Calculated properties

crystal; symmetry; method; volume [Å³ per atom]
BePbSTe; No. 160; DFT (LDA); 22.1